Computed values

4H-carborundum (P63mc, hexagonal), B_Si-Ga_Si, lowest formation energy configuration for each q by HSE06 (remark: the pair may not be bound; not checked against measurements) => lowest eigenvalue of the elastic dipole tensor in charge state -2, with the Fermi level at the VBM (positive for lattice expansion) -5.4 eV, elastic dipole tensor, middle principal component, q = -2, E_F at VBM, positive if the defect expands the lattice -4.3 eV, P_max(q = -2, E_F = E_VBM), largest eigenvalue of the elastic dipole tensor (positive = expansion) 3.3 eV
the gas-phase reaction Ru(Me-amd)3 + H2O → Ru(OH)(Me-amd)2 + HMe-amd, Me-amd: N,N'-dimethylacetamidinato by PBE0-D3(BJ) (remark: not checked against measurements; the saddle lies below the separated products; the barrier from the reactants' complex may be much higher) => activation entropy at 298 K and 1 bar for a single step, relative to separated reactants -147 J/(mol K)